* GeScTe$_4$ in Cmc2$_1$, No. 36, 2D sheet, 2 monolayers: rev-vdW-DF2 electron work function 5.11 eV
* Ir5Rh4 in Immm: MACE-MPA-0 (machine-learned potential) Voigt–Reuss–Hill shear modulus 192.6 GPa, VRH-averaged elastic modulus E 492.9 GPa, ν$_H$ 0.280, longitudinal wave speed c$_L$ in a polycrystal 5.952 km/s, shear sound speed (polycrystalline) 3.292 km/s, Debye temperature from elastic constants 450.4 K
* CoLaP$_2$Pd, (110) surface slab, ~8 Å thick ({100} of the parent tetragonal lattice), outermost Co replaced by Ru: DFT (r2SCAN) average DOS within approximately ±0.2 eV of the Fermi level 0.580 states/eV per atom
* Hg$_2$MgSTe$_3$Zn in Pm, No. 6: DFT (r2SCAN) (remark: doubtful: it includes the strain energy of another functional's geometry) mixing enthalpy with respect to Pm MgZn$_3$STe$_3$ and Pm MgHg$_3$STe$_3$ 3.046 meV per atom
* C$_4$Mo$_2$NbTi in C2/m, No. 12: hybrid DFT (HSE06) average DOS within approximately ±0.2 eV of the Fermi level 0.196 states/eV per atom
* Mn$_3$O$_8$Te in P2, No. 3, neutral vacant oxygen site (Va$_{\mathrm{O}}$) (site 4 of 4), 24-atom supercell: DFT (r2SCAN) (remark: doubtful: the cell's symmetry or starting geometry may have kept it from a lower structure) average DOS within approximately ±0.4 eV of the Fermi level 0.188 states/eV per atom, spin polarisation near the Fermi level 66.34 %, net spin magnetic moment per cell 20.01 Bohr magnetons, max. atomic spin moment m$_s$ 3.445 Bohr magnetons
* Mo$_2$TaW in Imm2, No. 44: EAM (force field) compression modulus 256 GPa
* Co$_2$N$_2$Sr in I4/mcm, No. 140, (100)-oriented surface, film thickness 12.0 Å: HISS (remark: doubtful: it includes the strain energy of another functional's geometry) surface formation energy 1.59 J m⁻²
* Zr3Ti2Ir3 in P63/mcm: DFT (PBEsol) average DOS within approximately ±0.4 eV of the Fermi level 0.970 states/eV per atom, Voigt–Reuss–Hill shear modulus 54.24 GPa, VRH-averaged elastic modulus E 148.0 GPa, elastic stiffness c11 261.1 GPa, elastic stiffness c12 172.5 GPa, elastic stiffness c13 120.2 GPa
* LiLuS$_2$ in I4$_1$/amd, No. 141: DFT (r2SCAN) compression modulus 64 GPa
* Sr2Mg2Ag3AuZn2 in C2: DFT (r2SCAN) (remark: doubtful: it includes the strain energy of another functional's geometry) formation energy -0.31 eV/atom
* Ir$_5$MoTi$_4$ in P4/mmm, No. 123, (110)-oriented surface, film thickness 8.1 Å: N12 average DOS within approximately ±0.2 eV of the Fermi level 0.962 states/eV per atom
* Ti3Cu2Al in P4/mmm, neutral Al vacancy, 24-atom cell, from the pure elements: DFT (r2SCAN) formation energy 3.52 eV
* EuGePt in P2$_1$3, No. 198, europium-site strontium (Sr$_{\mathrm{Eu}}$), 1-in-8 replacement: DFT (r2SCAN) average DOS within approximately ±0.4 eV of the Fermi level 1.959 states/eV per atom, spin polarisation near the Fermi level 88.15 %, net spin magnetic moment per cell 48.63 Bohr magnetons, max. atomic spin moment m$_s$ 6.867 Bohr magnetons
* K$_3$NbSe$_2$Te$_2$ in Fmm2, No. 42, neutral tellurium-on-selenium antisite (Te$_{\mathrm{Se}}$), 32-atom supercell: DFT (r2SCAN) mean outward relaxation of the nearest neighbours around the defect 0.066 Å, largest displacement of a host atom 0.270 Å
* Cl$_4$CsH$_2$Rb in I422, No. 97: HISS+SOC (remark: doubtful) hole eff. mass (directional harmonic avg.) 1.726 mₑ